| compound | symmetry | case | experiment | method | remark | result |
|---|---|---|---|---|---|---|
| Tl knocked out of InP at −1% strain | - | - | - | PBEsol Born-Oppenheimer dynamics with relativistic knock-on kinematics | - | incident-electron energy threshold for knock-on damage 506 keV |
| cubic Li2PtAs | F-43m, no. 216 | - | - | r2SCAN+rVV10 | - | formation energy with respect to competing phases 44 meV atom⁻¹; electronic DOS g(EF) 0.32 per eV per atom |
| tetragonal AcPd2Si2 | I4/mmm, no. 139 | - | - | r2SCAN | - | density 8.53 g/cm^3; formation energy with respect to competing phases -25 meV atom⁻¹; E_coh 5.09 eV/atom; electronic DOS g(EF) 0.47 per eV per atom |
| rhombohedral potassium lutetium sulfide | R-3m, no. 166 | - | - | r2SCAN | - | density 4.66 g/cm^3; formation energy with respect to competing phases -187 meV atom⁻¹; E_coh 4.90 eV/atom |
| Ac2Pd2Hg | Cmmm | - | - | r2SCAN+rVV10 | - | density 10.79 g/cm^3; formation energy with respect to competing phases -9 meV atom⁻¹; E_coh 4.26 eV/atom; electronic DOS g(EF) 0.57 per eV per atom |
| TiS2 | P-3m1 | - | density 3.27 g/cm³ (C6), cohesive energy 4.94 eV per atom (heats of formation) | PBE | - | density 2.79 g/cm^3; formation energy with respect to competing phases -25 meV atom⁻¹; E_coh 5.10 eV/atom; electronic DOS g(EF) 0.07 per eV per atom |
| GaAs with 30% AlAs, doped with 10^19.65 cm⁻³ Be, grown at 900 °C with anion share 0.6 and 10^−1 bar of hydrogen, annealed at 400 °C | - | - | - | VASP (PBEsol with hybrid band edges) | - | μ − μ_sat -0.141 eV |
| trigonal Li4TeI2 | P-3m1, no. 164 | - | - | DD-RSH-CAM with spin-orbit coupling | - | calculated band-gap energy 4.79 eV |
| sample of GeO2 grown at 600 °C (anion share 1) with 10^16.3 Ga and 10^16 Bi dopant atoms per cubic centimeter | - | - | - | VASP (PBEsol) | - | acceptor level EA 0.112 eV |
| orthorhombic ThIr | Cmcm, no. 63 | - | - | PBE | - | magnetization M 0.00 μB per atom |
| orthorhombic potassium stannate | Pnma, no. 62 | - | density 3.83 g/cm³ (X-ray density, X-ray diffraction) | r2SCAN | - | density 3.88 g/cm^3; formation energy with respect to competing phases -22 meV atom⁻¹; E_coh 4.03 eV/atom |
| tetragonal boron thiophosphate | I-4, no. 82 | Be_{B} | - | the study of a defect (r2SCAN+rVV10, against HSE06's band edges, with one trapped carrier's self-interaction removed) | - | energy of formation of the defect with the Fermi energy at the gap centre, in the growth limit that favours it 0.05 eV |
| cubic AgTe | Fm-3m, no. 225 | (111) face | - | r2SCAN | - | surface formation energy 0.40 J/m2 |
| rhombohedral calcium hexafluorotitanate | R-3, no. 148 | - | - | r2SCAN | - | hole self-trapping energy 1.97 eV; energy of the self-trapped hole level above the valence band maximum 4.51 eV; activation energy for hole hopping 0.55 eV |
| monoclinic Tl8Sm7InSe16 | C2/m, no. 12 | - | - | HSE06 | 4f levels left out | calculated band-gap energy 0.66 eV |
| monoclinic Pb2PtBr6 | P2_1/c, no. 14 | - | - | HSE06 | - | calculated smallest direct band-gap energy Eg,dir 3.02 eV |
| L10 NiZn | - | - | - | r2SCAN | - | density 8.91 g/cm^3; formation energy with respect to competing phases -51 meV atom⁻¹; E_coh 3.32 eV/atom; electronic DOS g(EF) 0.27 per eV per atom |
| Si: the Si(001) surface with 1 C and 2 O added, structure 3de8dd | - | - | - | r2SCAN | - | energy relative to the starting structure -2.05 eV |
| SnS with Na impurities at 10^18.6 cm⁻³, grown at 350 °C under conditions corresponding to 1 on a scale from anion-poor (0) to anion-rich (1) | - | - | - | VASP (PBEsol with hybrid band edges) | in holes, at the solubility limit | log10 doping limit (cm⁻³) 19.86 |
| orthorhombic Pd8P | Cmmm, no. 65 | (100) face | - | r2SCAN | - | work function Φ 4.89 eV |
| cubic La3Al | Pm-3m, no. 221 | (211) face | - | r2SCAN+rVV10 | - | work function Φ 2.94 eV |
| AgZn2InS4 | I-4 | - | - | HSE06 | - | calculated smallest direct band-gap energy Eg,dir 2.14 eV |
| CuZn (B2) structure at a richness in zinc of 1 | - | - | - | Our DFT code (PBE, five facets) | - | {100} area fraction 9.60 %; proportion of the predominant facets 54.2 %; work function spread 145 meV; mean surface stress τ 1.14 N/m |
| rhombohedral KY2AgS4 | R3m, no. 160 | element: Ag, temperature: 600, vacancies: 0 | - | PET-MAD, by classical dynamics | - | log10 of the Ag tracer diffusivity D* (or its upper limit) from 600 K MD simulations of the pristine crystal with a universal ML force field -4.77 cm²/s; base-10 logarithm of the silver ionic conductivity (or its upper limit) in the pristine crystal at 600 K from molecular dynamics with a universal interatomic potential -0.31 S/cm; universal-potential MD activation energy Q for silver diffusion in the ideal crystal 0.15 eV |